Simulation summary

We ran r2SCAN on BaCaAu<sub>2</sub> (P6<sub>3</sub>/mmc) and found that its number of electrons in occupied 5p states per Ba atom is 6.0, its occupied Ba 5p band center relative to the Fermi level is -14.14 eV, its number of electrons in occupied 5d states per Au atom is 9.8 and its occupied Au 5d band center relative to the Fermi level is -4.62 eV.
When Y<sub>2</sub>Pd<sub>2</sub>Sn (P4/mbm) is calculated with r2SCAN, the number of electrons in occupied 4d states per Y atom is 2.0, the occupied Y 4d band center relative to the Fermi level is -2.57 eV, the number of electrons in occupied 4d states per Pd atom is 9.3, the occupied Pd 4d band center relative to the Fermi level is -3.49 eV, the number of electrons in occupied 5s states per Sn atom is 1.4 and the occupied Sn 5s band center relative to the Fermi level is -7.59 eV.